Calculated properties

HSE06 ΔSCF run on HfO2 on Si(001) with a nitrided SiO2 interfacial layer, Hf atom (bonded to 5 O at 1.94 to 2.21 Å; 3.8 Å into the amorphous HfO2 from the SiO2/HfO2 interface nearest the channel's upper face) in a stack (remark: atoms' shifts narrowly missed their lab check; one small model of the interface; a final state kept from drawing electrons into an empty level; the frozen core made Hf's shifts 21% too large in test molecules) finished: Hf 4f CLS vs. mean BE inside a-HfO2 = -0.30 eV
HSE06 ΔSCF on r²SCAN geometries run on hafnon (hafnium silicate), complex formed by N at the O position and a missing O atom (N_O–V_O), charge +3, atom: Hf with 6 O at 2.02 to 2.31 Å and 1 N at 2.34 Å, 2.3 Å from the defect (remark: such values missed their lab check, which had only other elements; the frozen core may make Hf's shifts 10 to 20% too large) finished: Hf 4f core-electron binding energy shift (ΔCEBE) relative to the pristine lattice = 1.05 eV